monoclinic hafnium(IV) oxide (P21/c), point defect In_Hf, charge 0, spin 1/2, about C1 symmetry, nucleus: O with 2 Hf at 2.07 to 2.11 Å, 1 O at 2.33 Å and 1 In at 2.49 Å, with the most spin / HSE06 (remark: a lower, rearranged state exists) / isotropic ¹⁷O hyperfine coupling a: -48.4 MHz / axial ¹⁷O hyperfine coupling b (A∥ = a + 2b): -98.7 MHz / quadrupole coupling eQVzz/h of ¹⁷O: -11.8 MHz / field-gradient asymmetry η: 0.32 / net spin on the atom (in its Voronoi cell): 0.635 electrons / net s spin on the atom (in its PAW sphere): 0.011 electrons
amorphous ternary oxide containing gallium and zinc in a mole ratio of 1 to 5, Zn atom (neighbours O at 1.92, 1.97, 2.00 and 2.00 Å; nearest metal Ga at 3.08 Å; 4.64 Å from the defect) at an O vacancy (charge +1; the missing O was bonded to 1 Ga and 2 Zn; nearest metals Ga at 1.8 Å, Zn at 1.9 Å, Zn at 2.6 Å, Zn at 2.8 Å and Zn at 2.9 Å) / HSE06 on r2SCAN geometries (remark: not checked against measurements; a learned potential made the glass; the isotropic part lacks core polarization; this form is never the stable one in HSE06) / isotropic ⁶⁷Zn hyperfine coupling: 12.4 MHz / principal ⁶⁷Zn hyperfine value (smallest in size): 11.6 MHz / principal ⁶⁷Zn hyperfine value (middle in size): 11.8 MHz / principal ⁶⁷Zn hyperfine value (largest in size): 13.7 MHz